Cu3Al (I4/mmm) by DFT (PBEsol) -> cell volume per atom 12 Å³ per atom
TaAlCu₄ intermetallic (No. 216) by r2SCAN meta-GGA -> cell volume per atom 13 Å³ per atom
rubidium lithium aluminum fluoride (Rb₂LiAlF₆) (No. 164), under biaxial strain of -1% in the (112̄0) plane by HSE06 hybrid DFT -> cell volume per atom 15 Å³ per atom
ZrTi3S8 (R-3m) by GFN1-xTB (tight binding) -> cell volume per atom 20 Å³ per atom
indium gallium aluminum phosphide (In₃GaAlP₅) (No. 8) by DFT-LDA -> cell volume per atom 23 Å³ per atom
LiSbTe2 (R-3m) by rSCAN -> cell volume per atom 29 Å³ per atom
Mn₂Fe₄Al₃Sn₃ intermetallic (No. 44) by MACE-MPA-0 (machine-learned potential) -> cell volume per atom 17 Å³ per atom
VNb2TaC4 (Pmmm) by r²SCAN-L -> cell volume per atom 11 Å³ per atom
In2STeSe (Cc) by PET-OMAD-S+D3(BJ) (machine-learned potential) -> cell volume per atom 28 Å³ per atom
Pb₃Sn₂SeTe₄ (No. 166) by SCAN -> cell volume per atom 32 Å³ per atom
Zr₂N₂Se (No. 194), pressure: 4 GPa by DFT (PBEsol) -> cell volume per atom 15 Å³ per atom
calcium zinc magnesium oxide (CaZnMg₂O₄) (No. 25) by DFT-LDA -> cell volume per atom 10 Å³ per atom